Computed values

Compound, Space group, Method, Reflectance at 450 nm [%], Reflectance at 550 nm [%], Reflectance at 633 nm [%], Reflectance at 650 nm [%]
La2YSb3, No. 164, r²SCAN+rVV10, 38, 38, 37, 37